Crystal, Symmetry, System, Method, Remark, "Closest tantalum–oxygen distance, charge state +5 [Å]", "Closest tantalum–oxygen distance, charge state +4 [Å]", "Closest tantalum–oxygen distance, charge state +3 [Å]"
Pb2ZrTiO6, R3m, interstitial Ta, DD-RSH-CAM, the guest may have taken a host atom's site; this charge state isn't settled, 1.90, 1.91, 1.90